Computed values

PET-OMat-S (machine-learned potential) run on AgK2CsO2 (I4/mmm, tetragonal) finished: compression modulus = 27 GPa